We ran optB86b-vdW on two parallel MoGe$_2$N$_4$ layers sliding from AbBcBbA BcCaCcB to AbBcBbA CaAbAaC registry (stacking sequence read from the bottom up, capital letters denote anions) (remark: not checked against measurements) and found that its shear domain wall energy γ$_{DW}$ from the Frenkel-Kontorova model is 1.548 eV/nm, its energy per unit length of a tensile strain soliton (FK model) is 2.647 eV/nm and its domain wall width w$_{tensile}$ (FK model) is 10.46 nm.
When a bilayer of MoSSe (Se-Mo-S from the bottom) on MoSSe (S-Mo-Se from the bottom) sliding from AbA BcB to AbA CaC stacking (under a vertical pressure of 1 GPa, sites lettered from the bottom, anions in capitals) is calculated with rev-vdW-DF2 (remark: not checked against measurements; sensitive to the choice of valence shells), the shear domain wall energy γ$_{DW}$ from the Frenkel-Kontorova model is 1.061 eV/nm, the energy per unit length of a tensile strain soliton (FK model) is 1.702 eV/nm and the domain wall width w$_{tensile}$ (FK model) is 5.36 nm.
When a bilayer of HfSSe (S-Hf-Se from the bottom) on HfSSe (Se-Hf-S from the bottom) sliding from AcB CaB to AcB AbC stacking (sites lettered from the bottom, anions in capitals) is calculated with r2SCAN+rVV10 (remark: not checked against measurements), the shear domain wall energy γ$_{DW}$ from the Frenkel-Kontorova model is 0.668 eV/nm, the energy per unit length of a tensile strain soliton (FK model) is 1.048 eV/nm and the domain wall width w$_{tensile}$ (FK model) is 7.56 nm.
We ran r2SCAN+rVV10 on a bilayer of BiTeCl (Te-Bi-Cl from the bottom) on BiTeCl (Cl-Bi-Te from the bottom) sliding from AcB CaB to AcB AbC stacking (sites lettered from the bottom, anions in capitals) (remark: not checked against measurements) and found that its shear domain wall energy γ$_{DW}$ from the Frenkel-Kontorova model is 0.534 eV/nm, its energy per unit length of a tensile strain soliton (FK model) is 0.873 eV/nm and its domain wall width w$_{tensile}$ (FK model) is 4.77 nm.
When a parallel GaSe homobilayer undergoing a sliding-induced stacking transition from AbbA BccB to AbbA CaaC (anion sites in capitals, lowest plane first, at a biaxial strain of +4%) is calculated with optB86b-vdW (remark: not checked against measurements; sensitive to the choice of valence shells), the shear domain wall energy γ$_{DW}$ from the Frenkel-Kontorova model is 0.686 eV/nm, the energy per unit length of a tensile strain soliton (FK model) is 1.053 eV/nm and the domain wall width w$_{tensile}$ (FK model) is 5.55 nm.